Calculated properties

Compound & Symmetry & System & Functional & Remark & Result \\
\hline
tantalum nitride (TaN) & P-6m2 & (10-10) cleavage through a layer of substitutional Cr on Ta sites, WC-type structure, 2.95 Cr per nm² or 1 per 4 primitive cells of the plane, neutral cell, cut between atomic planes 1.70 Å apart, with N outermost on one side and Ta on the other, with Cr in the crystal before cleaving & r2SCAN meta-GGA & r2SCAN probably overstates the clean faces' magnetism & partial charge on chromium from Bader analysis 1.03 e; nearest Cr–N separation 2.178 Å; local magnetic moment on Cr 1.96 Bohr magnetons; dilation normal to the plane of the sheet -0.03 Å \\
Mo3Al & Pm-3n & vacancy-assisted Cr migration, substituting for Mo, as a complex with a vacant Mo site & r2SCAN meta-GGA & - & QTAIM charge of Cr in the ground-state configuration 0.17 e; μ(Cr) in the lowest-energy state 1.68 Bohr magnetons; relaxation volume in the lowest-energy state -6.8 Å^3; nearest chromium-molybdenum separation in the lowest-energy state 2.44 Å; nearest chromium-aluminum separation in the lowest-energy state 2.69 Å \\
niobium disilicide (NbSi2) & P6222 & vacancy-assisted Cr migration, substituting for Nb, as a complex with a vacant Nb site & r2SCAN meta-GGA & - & Bader atomic charge of chromium in the transition-state configuration 0.33 e; magnetic moment of Cr at the transition state 1.31 Bohr magnetons; V_rel (saddle point) -0.9 Å^3; shortest Cr–Si separation in the transition-state geometry 2.22 Å; shortest Cr–Nb separation in the transition-state geometry 2.81 Å \\